We ran PBEsol+DMFT on Fe3Pt4Al in Pmmm and found that its maximum long-time d-shell magnetic moment in the paramagnetic phase is 2.549 μ_B and its largest instantaneous d-shell moment m_inst is 2.774 μ_B.
When MgPd5Cd2 in I4/mmm is calculated with PBEsol+DMFT, the maximum long-time d-shell magnetic moment in the paramagnetic phase is 0.011 μ_B, the largest instantaneous d-shell moment m_inst is 0.516 μ_B and the quasi-particle mass in units of the bare band mass is 1.004.
When NbMoO5 in P4/nmm is calculated with PBEsol+DMFT, the maximum long-time d-shell magnetic moment in the paramagnetic phase is 0.359 μ_B, the largest instantaneous d-shell moment m_inst is 1.591 μ_B and the quasi-particle mass in units of the bare band mass is 1.308.
We ran PBEsol+DMFT on Ti2Si3C5 in I-4m2 and found that its maximum long-time d-shell magnetic moment in the paramagnetic phase is 0.047 μ_B and its largest instantaneous d-shell moment m_inst is 1.462 μ_B.
We ran PBEsol+DMFT on MnFe2CoNi2 in Pmmm (in the MnFe2PtNi2 lattice) and found that its maximum long-time d-shell magnetic moment in the paramagnetic phase is 3.455 μ_B and its largest instantaneous d-shell moment m_inst is 3.633 μ_B.
When NaLi2MoO4 in I-42m is calculated with PBEsol+DMFT, the maximum long-time d-shell magnetic moment in the paramagnetic phase is 0.820 μ_B and the largest instantaneous d-shell moment m_inst is 1.632 μ_B.
We ran PBEsol+DMFT on LiMoPO in Pmma and found that its maximum long-time d-shell magnetic moment in the paramagnetic phase is 0.629 μ_B, its largest instantaneous d-shell moment m_inst is 1.846 μ_B and its quasi-particle mass in units of the bare band mass is 1.588.
When SnTaMoS6 in P3m1 is calculated with PBEsol+DMFT, the maximum long-time d-shell magnetic moment in the paramagnetic phase is 0.253 μ_B, the largest instantaneous d-shell moment m_inst is 1.855 μ_B and the quasi-particle mass in units of the bare band mass is 1.088.
When HfTiIr6 in Fm-3m is calculated with PBEsol+DMFT, the maximum long-time d-shell magnetic moment in the paramagnetic phase is 0.043 μ_B, the largest instantaneous d-shell moment m_inst is 1.562 μ_B and the quasi-particle mass in units of the bare band mass is 1.008.
When MnCr6Al5 in Cmmm is calculated with PBEsol+DMFT, the maximum long-time d-shell magnetic moment in the paramagnetic phase is 2.489 μ_B and the largest instantaneous d-shell moment m_inst is 3.010 μ_B.
When V2Se in P4/nmm (+2.4% [001] uniaxial strain) is calculated with PBEsol+DMFT, the maximum long-time d-shell magnetic moment in the paramagnetic phase is 0.281 μ_B, the largest instantaneous d-shell moment m_inst is 1.907 μ_B and the quasi-particle mass in units of the bare band mass is 1.309.
We ran PBEsol+DMFT on Ta2WVS8 in P3m1 and found that its maximum long-time d-shell magnetic moment in the paramagnetic phase is 0.565 μ_B, its largest instantaneous d-shell moment m_inst is 1.834 μ_B and its quasi-particle mass in units of the bare band mass is 1.232.
We ran PBEsol+DMFT on Cd2FeHgTe4 in Pmm2 (+2.25% uniaxial strain along [010], other dimensions held) and found that its maximum long-time d-shell magnetic moment in the paramagnetic phase is 3.875 μ_B and its largest instantaneous d-shell moment m_inst is 3.898 μ_B.
When AgNiS2 in P63/mmc (+1.5% equibiaxial strain in (0001)) is calculated with PBEsol+DMFT, the maximum long-time d-shell magnetic moment in the paramagnetic phase is 0.311 μ_B, the largest instantaneous d-shell moment m_inst is 1.156 μ_B and the quasi-particle mass in units of the bare band mass is 1.406.
We ran PBEsol+DMFT on Ti5Rh3 in P4/mmm and found that its maximum long-time d-shell magnetic moment in the paramagnetic phase is 0.142 μ_B, its largest instantaneous d-shell moment m_inst is 1.625 μ_B and its quasi-particle mass in units of the bare band mass is 1.166.
We ran PBEsol+DMFT on CoPt7 in I4/mmm (-0.8% equibiaxial strain in (001)) and found that its maximum long-time d-shell magnetic moment in the paramagnetic phase is 1.785 μ_B and its largest instantaneous d-shell moment m_inst is 2.008 μ_B.
We ran PBEsol+DMFT on C10H10Br2N2Pd in C2/m ((100) in-plane biaxial strain of -3%, no out-of-plane cell relaxation) and found that its maximum long-time d-shell magnetic moment in the paramagnetic phase is 0.012 μ_B and its largest instantaneous d-shell moment m_inst is 0.818 μ_B.
When CsMnBr3 in Pm-3m is calculated with PBEsol+DMFT, the maximum long-time d-shell magnetic moment in the paramagnetic phase is 4.866 μ_B and the largest instantaneous d-shell moment m_inst is 4.879 μ_B.
When FeAl12 in Im-3 is calculated with PBEsol+DMFT, the maximum long-time d-shell magnetic moment in the paramagnetic phase is 0.161 μ_B, the largest instantaneous d-shell moment m_inst is 1.734 μ_B and the quasi-particle mass in units of the bare band mass is 1.100.
When C5H10N2NiO8 in P-1 is calculated with PBEsol+DMFT, the maximum long-time d-shell magnetic moment in the paramagnetic phase is 1.863 μ_B and the largest instantaneous d-shell moment m_inst is 1.901 μ_B.
We ran PBEsol+DMFT on BiNiO3 in R3c (-1% [0001] uniaxial strain) and found that its maximum long-time d-shell magnetic moment in the paramagnetic phase is 0.631 μ_B, its largest instantaneous d-shell moment m_inst is 1.382 μ_B and its quasi-particle mass in units of the bare band mass is 2.675.
We ran PBEsol+DMFT on HfFeSb in P63mc and found that its maximum long-time d-shell magnetic moment in the paramagnetic phase is 0.764 μ_B, its largest instantaneous d-shell moment m_inst is 1.826 μ_B and its quasi-particle mass in units of the bare band mass is 1.806.
When Mo3VSe3Te5 in P3m1 is calculated with PBEsol+DMFT, the maximum long-time d-shell magnetic moment in the paramagnetic phase is 0.732 μ_B, the largest instantaneous d-shell moment m_inst is 1.966 μ_B and the quasi-particle mass in units of the bare band mass is 1.729.
We ran PBEsol+DMFT on Ru2Ge in P63/mmc and found that its maximum long-time d-shell magnetic moment in the paramagnetic phase is 0.540 μ_B, its largest instantaneous d-shell moment m_inst is 1.622 μ_B and its quasi-particle mass in units of the bare band mass is 1.486.